Formula  System  Functional  Remark  Defect level (+3/+2) above E_V of 4H-SiC [eV]
a Si vacancy with added H near the interface of nitrided SiO2 on 4H-SiC(11-20)  2.2 Å into the 4H-SiC from interface 1  HSE06  one site in one model; the passivant doesn't stay bonded at the defect; the defect moves or rebonds away from this site; includes a wider rearrangement of the stack; its rebonding leaves an atom further out short of a bond; its depth differs with its charge; this method missed its lab check  0.84